## YCl4 (#12)
r2SCAN+rVV10 results
Y-projected ⟨ω_ph⟩: 152 1/cm
Cl-projected ⟨ω_ph⟩: 158 1/cm

## FeTiTaO6 (#102)
r2SCAN+U results
Fe-projected ⟨ω_ph⟩: 235 1/cm
Ti-projected ⟨ω_ph⟩: 287 1/cm
Ta-projected ⟨ω_ph⟩: 155 1/cm
O-projected ⟨ω_ph⟩: 445 1/cm

## K8TiAs4 (#227)
r2SCAN+rVV10 results
K-projected ⟨ω_ph⟩: 108 1/cm
Ti-projected ⟨ω_ph⟩: 225 1/cm
As-projected ⟨ω_ph⟩: 116 1/cm

## Rb4OBr2 (#139)
r2SCAN+rVV10 results
Rb-projected ⟨ω_ph⟩: 67 1/cm
O-projected ⟨ω_ph⟩: 265 1/cm
Br-projected ⟨ω_ph⟩: 60 1/cm

## Y3ReO7 (C2221)
r²SCAN results
Y-projected ⟨ω_ph⟩: 186 1/cm
Re-projected ⟨ω_ph⟩: 188 1/cm
O-projected ⟨ω_ph⟩: 423 1/cm

## CdSnSbP (#9)
r2SCAN+rVV10 results
average phonon frequency ⟨ω⟩: 155 1/cm
Debye temperature θ_D from the average phonon frequency: 298 K
widest phononic band gap: 85 1/cm
vibrational zero-point energy: 28.9 meV per atom
heat capacity per unit mass at constant volume and 298 K: 0.244 J/g·K

## CaHfSi2O7 (C2)
r²SCAN results
Ca-projected ⟨ω_ph⟩: 216 1/cm
Hf-projected ⟨ω_ph⟩: 164 1/cm
Si-projected ⟨ω_ph⟩: 593 1/cm
O-projected ⟨ω_ph⟩: 500 1/cm

## barium gallate (BaGa2O4) (#40)
r²SCAN results
Ba-projected ⟨ω_ph⟩: 94 1/cm
Ga-projected ⟨ω_ph⟩: 255 1/cm
O-projected ⟨ω_ph⟩: 429 1/cm